ordered BeSiAs<sub>0.5</sub>P<sub>1.5</sub> in C2, Li atom occupying a Be lattice site by HSE06 -> transition level ε(0/1−) measured from the VBM 0.06 eV, transition level ε(0/1−) measured down from the CBM 1.62 eV
DyNbO<sub>4</sub> (dysprosium niobate) in I4<sub>1</sub>/a, Nb-on-Dy antisite by r2SCAN with HSE06 band edges (remark: further charges may be stable) -> PL band width W(300 K) for hole capture by the +1 state 0.62 eV
AgGaGeSe<sub>4</sub> in I-4, (110) face, a half-occupied layer of Se termination above Ge, from the bulk band edges by r2SCAN+rVV10 -> CBM depth below vacuum 4.34 eV
3R-CuLaO<sub>2</sub>, (11-20) face, CuLaO2 termination above CuLaO2 by r2SCAN -> perpendicular relaxation of the outermost lanthanum atoms away from the slab's central plane -0.15 Å, perpendicular relaxation of the outermost copper atoms away from the slab's central plane -0.22 Å, perpendicular relaxation of the outermost oxygen atoms away from the slab's central plane -0.19 Å